DFT results

Within r²SCAN, a neutral O vacancy in Sr3Ru2O7 [I4/mmm] (site 8g at 0 0.5 0.1, O-rich) is found to have a defect formation energy (no ionic relaxation) of 4.25 eV and a net moment change of 0.2 μB. ordered chalcopyrite P$_{2}$SnZn (110) (outermost layer P, subsurface ZnSn) was studied in r²SCAN, where its calculated band gap energy at the crystal face equals 0.84 eV.